Formula & Case & Theory & Remark & Initial-state Zn 1s binding-energy shift (relative to its element's mean in the defect-free film) [eV] & Initial-state Zn 1s binding-energy shift (relative to the same atom without the defect) [eV] \\
\hline
underdense amorphous InGaZnO$_4$ of density 5.53 g/cm³ & Zn atom (bonded to 3 O and 1 H; to 5 O without the defect; 1.69 Å from the defect) at an O vacancy holding one H (charge -1; as H on metal; the missing O was bonded to 1 Ga and 3 Zn; nearest metals Zn at 2.0 Å, Ga at 2.2 Å, Zn at 2.5 Å, Zn at 2.5 Å and Zn at 2.7 Å) & r2SCAN meta-GGA & not checked against measurements; a learned potential made the glass; it may ionize in a larger cell; metals trap two of the electrons, and in HSE06 such forms are almost never as stable as charge +1; without the cell's charged background, about 0.2 eV higher per unit of positive charge; with the core hole its sign may differ & 0.59 & 0.45 \\